Simulation summary

formula	symmetry	case	theory	remark	result
Co substituting for Ni at the Σ5 (210)[001] symmetric tilt grain boundary in CsCl-type NiAl	-	2.73 solute atoms per nm²	r2SCAN	the solute's site lies off the boundary plane	nearest-neighbor Co-Al distance (shortest) 2.46 Å; nearest-neighbor Co-Ni distance (shortest) 2.72 Å; Bader-analysis charge state of the cobalt solute (negative = electrons gained) -1.73 e; expansion normal to the boundary relative to the clean boundary 0.02 Å
amorphous oxide of In and Zn in the atomic ratio 2:1	-	O atom (bonded to 3 In; to 3 In and 1 Zn without the defect; 3.33 Å from the defect) at interstitial H (charge -1; as H on metal; nearest metals Zn at 1.6 Å, Zn at 2.4 Å, In at 2.7 Å, In at 3.3 Å and In at 3.4 Å)	r2SCAN	such values missed their lab check; a learned potential made the glass; usually not the lowest form at this charge; the sign means little, as η is near 1	¹⁷O QCC (C_Q) -3.62 MHz; electric-field-gradient (EFG) asymmetry η 0.94
bare wurtzite ZnO(10-10)	-	ordered monolayer of the carboxylic acid C7H5F9O2 (R-COOH → RCOO* + H*, R = 1H,1H,2H,2H-perfluorohexyl, H* on a surface anion)	BEEF-vdW on rev-vdW-DF2 geometries	this kind of calculation missed its lab check	optimal packing density among 1.99, 2.39 and 2.98 (lowest energy per molecule) 1.99 molecules/nm²
amorphous indium gallium zinc oxide with an atomic ratio of In:Ga:Zn = 10:1:1	-	In atom (bonded to 5 O; to 6 O without the defect; 2.32 Å from the defect) at an O vacancy holding two H (charge +2; as one H on metal and a hydroxyl; the missing O was bonded to 2 In and 1 Ga; nearest metals Ga at 1.8 Å, In at 2.0 Å, In at 2.3 Å, In at 3.2 Å and In at 3.5 Å)	HSE06 on r²SCAN geometries	such values missed their lab check, which had only other elements; a learned potential made the glass	¹¹⁵In NMR quadrupolar coupling parameter C_Q -278 MHz
beta-Si3N4	P63/m	C on Si's site next to C on Si's site, net spin 0 μB at charge 0 and 1 μB at charge -1, in a metastable form at charge -1	HSE06	one charge is never the lowest (negative U); the pair isn't bound at some charges	charge-state transition level (-1/0) referenced to the VBM 3.79 eV; charge-state transition level (-1/0) under the CBM 1.97 eV
polar orthorhombic (Pca21) Hf0.5Zr0.5O2 with La on 6.25% of the cation sites, compensating vacancies on 1.56% of the O sites and uncompensated vacancies on 3.12% of the O sites	-	stress-free, one quasi-random Hf15Zr15La2O61 cell, uniform polarization reversal with the polar and spacer layers swapping roles	r²SCAN+rVV10	not checked against measurements; an electronic state is unsure; a structure wasn't relaxed in its final electronic state	relative energy of the reversed state (initial state = 0, dopants not redistributed) 45.9 meV per formula unit
BN	F-43m	interstitial N, net spin 2 μB at charge +1 and 1 μB at charge 0	r2SCAN	the carrier changes its orbital on the way; such barriers missed their lab check, and real ones can be far lower	classical hole capture barrier at charge 0 from the configuration coordinate diagram 0.23 eV; Eb (Marcus), hole capture, q = 0 0.18 eV
alpha-quartz SiO2	P3221	C on O's site next to interstitial Li, net spin 1 μB at charge +2 and 2 μB at charge +1, in a metastable form at charge +1	HSE06	one charge is never the lowest (negative U); the pair isn't bound at some charges; from an extrapolated curve; such values missed their lab check	E_rel (q = +1, from the q = +2 geometry) 3.37 eV